Al₇As₃Sb₄ (R3m, no. 160) | LDA (remark: doubtful: it includes the strain energy of another functional's geometry) | formation energy -0.24 eV per atom
BaPbW₂O₈ (I4̄m2, no. 119) | r2SCAN+rVV10 | formation energy -2.43 eV per atom
AgAlSeS (I212121) | r²SCAN | formation energy -0.83 eV per atom
In2AlNAs2 (I-4m2) | PET-OMAD-S (machine-learned potential) | formation energy -0.09 eV per atom
Mg₃YAu₄ (P4/mmm, no. 123) | MS2 (remark: doubtful: it includes the strain energy of another functional's geometry) | formation energy -0.65 eV per atom
ZrSn₂S₂Se₄ (P3̄m1, no. 164) | LDA | formation energy -0.74 eV per atom
Pb3GeSn2 (P3m1) | LDA | formation energy 0.16 eV per atom
LuSc2InN4 (P4/mmm) | PBEsol | formation energy -1.44 eV per atom